Calculated properties

We ran LAK on r2SCAN geometries on a Ga atom (bonded to 4 O; to 5 O without the defect; 2.23 Å from the defect) at an O vacancy holding one H (charge -1; as H on metal; the missing O was bonded to 1 In and 3 Ga; nearest metals Ga at 1.7 Å, Ga at 1.9 Å, Ga at 2.2 Å, In at 2.5 Å and Ga at 3.4 Å) in amorphous In-Ga oxide (In:Ga = 1:2) (remark: such values missed their lab check; a learned potential made the glass; it may ionize in a larger cell; metals trap two of the electrons, and in HSE06 such forms are almost never as stable as charge +1) and found that its gallium-71 quadrupolar coupling C_Q is 20.4 MHz. When a Zn atom (bonded to 3 O and 1 H; to 4 O without the defect; 1.97 Å from the defect) at an O vacancy holding two H (charge +2; as one H on metal and a hydroxyl; the missing O was bonded to 2 In and 2 Zn; nearest metals In at 1.9 Å, Zn at 2.1 Å, Zn at 2.2 Å, In at 2.6 Å and Zn at 3.7 Å) in a-In–Ga–Zn–O with cation ratio In:Ga:Zn = 5:1:3 is calculated with HSE06 on r2SCAN geometries (remark: such values missed their lab check; a learned potential made the glass), the electric quadrupole interaction constant C_Q(⁶⁷Zn) is 31.0 MHz.